{"formula": "Lu3NiGa2Ge3", "sg": "P-62m", "xc": "HSE06", "electronic DOS in a window of about ±0.4 eV centered on the Fermi energy [states/eV per atom]": 0.338}